We ran r2SCAN+SOC on chromium tin fluoride (CrSnF4) (space group C2/c, #15) and found that its orbital moments (spins along [1 0 0.53], Cr) is -0.029 μB.